Task: estimate the PBEsol ΔSCF on r2SCAN+rVV10 geometries result for a surface Ti atom (bonded to 5 O and H; 1.7 Å below the adsorbate-free surface's top heavy atom) beside intact adsorbed SiH2Cl2 on hydroxylated anatase TiO2(001) surface (4.7 terminal OH/nm²) (at a coverage of 0.78/nm²) (remark: its lab check passed, but had no case like this; the real surface's full reconstruction is left out; partly dissociated, with a bond stretched by over 18%; less sure for a transition metal in a compound).
Answer: binding energy offset of the titanium 2p3/2 photoemission peak from the substrate's own peak 0.04 eV